Simulation summary

r2SCAN with HSE06 band edges run on TiPdO4 in I41md, no. 109, vacancy on the Ti sublattice finished: zero phonon line (hole capture at charge 0) = 1.08 eV, relaxation energy (hole capture at charge 0) = 0.18 eV, emission peak if radiative (hole capture at charge 0) = 0.90 eV, emission width at 300 K (hole capture at charge 0) = 0.23 eV
r2SCAN with HSE06 band edges run on NbBaSbO6 in P-31c, no. 163, O self-interstitial finished: zero phonon line (hole capture at charge -2) = 2.97 eV, relaxation energy (hole capture at charge -2) = 1.39 eV, mean phonon energy (hole capture at charge -2) = 43 meV, lower bound on the Huang Rhys factor (hole capture at charge -2) = 32.3, classical barrier to nonradiative capture (hole capture at charge -2) = 0.45 eV, emission peak if radiative (hole capture at charge -2) = 1.58 eV